{"formula": "monoclinic HfO2(-111) hydroxylated to 2.3 bridged and 2.3 terminal OH groups/nm²", "case": "surface Hf atom (bonded to 6 O, and to N of the adsorbate; 1.5 Å below the adsorbate-free surface's top heavy atom) beside intact adsorbed SiH(NMe2)3, surface coverage 0.76 nm⁻²", "xc": "r²SCAN ΔSCF on r²SCAN+rVV10 geometries", "remark": "its lab check passed, but had no case like this; its calibration, in a metal, may not carry over; less sure for a transition metal in a compound", "hafnium 4f7/2 ionisation energy referred to the adsorbate-free surface's vacuum level after calibration against a single measured line [eV]": 21.52}
{"formula": "α-cristobalite SiO2(101) with 4.9 single silanols per nm²", "case": "Hf atom (in Cl2HHfS; bonded to 2 Cl and S, and to 2 O of the surface) of the adsorbed product of the step O-HfCl3* + H2S → O-HfCl2(SH)* + HCl (earlier: HfCl4 binds at O-H and loses Cl as HCl), coverage 0.61 per nm²", "xc": "HSE06 ΔSCF on r²SCAN+rVV10 geometries", "remark": "its lab check passed, but had no case like this; its calibration, in a metal, may not carry over; the product may have lower forms; less sure for a transition metal in a compound", "hafnium 4f7/2 ionisation energy referred to the adsorbate-free surface's vacuum level after calibration against a single measured line [eV]": 22.99}
{"formula": "Mo(110), with half a layer of O in threefold hollows (2×1)", "case": "Hf atom (bonded to 4 Br, and to 2 O of the surface) of intact adsorbed HfBr4, coverage 0.89 per nm²", "xc": "PBEsol ΔSCF on r²SCAN+rVV10 geometries", "remark": "its lab check passed, but had no case like this; partly dissociated, with a bond stretched by over 18%; its calibration, in a metal, may not carry over; less sure for a transition metal in a compound", "Fermi-referenced Hf 4f7/2 XPS binding energy calibrated to a single measured peak [eV]": 16.05}